First-principles data

Crystal  Space group  Case  Theory  Remark  Result
cubic Ra₂LaOsO₆  Fm3̄m  -  PBEsol  not the ground state  density of states within about 0.2 eV of the Fermi level 0.259 states/eV per atom; spin polarisation near the Fermi level 51.74 %; shear modulus (Hill average) 57.35 GPa; Young's modulus (Hill average) 150.9 GPa; elastic constant C11 263.9 GPa; elastic constant C12 73.12 GPa
monoclinic VSnS₄(001) surface  P2₁/c  9.3 Å thin film  PBEsol+SOC  -  surface energy 0.39 J/m²
Mg2RhAu  Fm-3m  neutral Rh-on-Mg antisite, 32-atom cell, from the pure elements  MACE-MPA-0 (machine-learned potential)  -  defect formation energy 1.55 eV
CaWO4  I41/a  Rh substituting for W, 12.5% Rh  rVV10  -  net spin moment of the cell 1.004 μB; largest spin moment on one atom 0.408 μB
Nb2MoVS8  Pmm2  neutral Nb vacancy (site 2 of 2), 24-atom cell  optB88-vdW  -  density of states within about 0.4 eV of the Fermi level 0.580 states/eV per atom; spin polarisation near the Fermi level 5.53 %; net spin moment of the cell 0.921 μB; largest spin moment on one atom 0.437 μB
tetragonal Ni₂AuIn₂(100) surface  P4/mbm  10.3 Å thin film  PET-OMat-S (machine-learned potential)  -  surface energy 1.26 J/m²
tetragonal TiAu₄(101) surface  I4/m  16.9 Å thin film  HSE06  -  computed band gap 0.00 eV
monoclinic Cu₂HfSe₃  P2₁/m  neutral Se monovacancy (next to 3 Cu and 1 Hf), 24-atom simulation cell, with respect to the elemental phases  r²SCAN+D3(BJ)  -  defect formation energy 3.37 eV